LiPbN (P4_2/mmc, tetragonal), at 4.5 GPa by PBE → volumetric strain -6.569 %
TlAlAs2 (P4/mmm), at 1.5 GPa by PBEsol → volumetric strain -2.979 %